Calculated properties

[DFT-PBEsol] BaSrTl2I6 (R3): VRH shear modulus G = 2.93 GPa, Hill-averaged Young's modulus = 8.27 GPa, second-order elastic constant C11 = 20.98 GPa, second-order elastic constant C12 = 15.89 GPa
[r2SCAN+rVV10] AgHg2AlS4 (I-42m), In substituting for Hg, 1 in 8: calculated widest gap in the density of states around EF = 0.846 eV, calculated occupied-unoccupied gap = 0.000 eV